We ran LDA on monoclinic B2AlInPAs3 (Cm, monoclinic) (remark: doubtful: it includes the strain energy of another functional's geometry) and found that its mixing energy relative to B2Al2PAs3 and B2In2PAs3 in the Cm structure is 1.740 meV atom⁻¹.